{"formula": "Pb5S2SeTe2", "sg": "I4mm", "case": "at 2 GPa", "xc": "PET-OMAD-S (machine-learned potential)", "V/N [Å³/atom]": 28.4}
{"formula": "ReMnB8", "sg": "P2/m", "xc": "PET-OMat-S (machine-learned potential)", "V/N [Å³/atom]": 7.8}
{"formula": "Al4PAsSb2", "sg": "Cm", "case": "-3% uniaxial strain along [001]", "xc": "MACE-MPA-0 (machine-learned potential)", "V/N [Å³/atom]": 25.2}
{"formula": "monoclinic NbAlO4", "case": "+1.6% uniaxial strain along [010]", "xc": "r2SCAN", "strain energy E_s [meV atom⁻¹]": 2.516, "axial stress under uniaxial loading (tensile positive) [GPa]": 4.480}
{"formula": "In2CaI4", "sg": "C2/m", "xc": "WC", "remark": "doubtful", "hole conductivity effective mass (directional harmonic mean) [m0]": 1.576}
{"formula": "BiAg3Se4", "sg": "Pc", "xc": "WC", "electronic density of states near the Fermi level (within about 0.4 eV) [states/eV per atom]": 0.605}
{"formula": "NbTi2VO8", "sg": "Cmm2", "xc": "optB88-vdW", "electronic density of states near the Fermi level (within about 0.4 eV) [states/eV per atom]": 0.362, "spin polarization ratio near the Fermi energy [%]": 83.49, "largest atomic spin magnetic moment [μB]": 1.536}
{"formula": "BiOBr", "case": "sheet, on the lattice of BiOCl", "xc": "r2SCAN", "valence band maximum below the vacuum level [eV]": 7.52}
{"formula": "Sr4Rh3P", "sg": "Pmm2", "xc": "PET-OMat-S (machine-learned potential)", "ΔE_f [eV per atom]": -0.48}
{"formula": "BiKF6", "sg": "R-3", "xc": "HISS", "minimum optical phonon frequency ω_min at the Γ point (imaginary modes negative) [1/cm]": 62.47}
{"formula": "Ta7Ir", "sg": "Im-3m", "xc": "HSE12s", "electronic density of states near the Fermi level (within about 0.2 eV) [states/eV per atom]": 0.755}
{"formula": "AlZn2NaSe4", "sg": "I-42m", "xc": "PBEsol", "hole conductivity effective mass (directional harmonic mean) [m0]": 0.359}
{"formula": "CdFe6Ta", "sg": "P4/mmm", "case": "on the lattice of TaFe6Ga", "xc": "WC", "electronic density of states near the Fermi level (within about 0.2 eV) [states/eV per atom]": 0.875, "spin polarization ratio near the Fermi energy [%]": -17.96, "largest atomic spin magnetic moment [μB]": 2.140}
{"formula": "HfTi3Si2Ge2", "sg": "Pm", "case": "+1.5% uniaxial strain along [001]", "xc": "PET-MAD-S 1.6 (machine-learned potential)", "strain energy E_s [meV atom⁻¹]": 1.783, "axial stress under uniaxial loading (tensile positive) [GPa]": 2.391}
{"formula": "Al8Ga2P4Sb5As", "sg": "C2", "case": "-1% biaxial strain in the (001) plane", "xc": "CHGNet 0.3.0 (machine-learned potential)", "strain energy E_s [meV atom⁻¹]": 0.561, "direction-averaged in-plane stress σ_ip (positive for tension) [GPa]": -0.350}
{"formula": "Ag4ScCa2Ge3", "sg": "P-4m2", "case": "on the lattice of Ca2ScPd4Ge3", "xc": "LDA", "electronic density of states near the Fermi level (within about 0.2 eV) [states/eV per atom]": 0.421}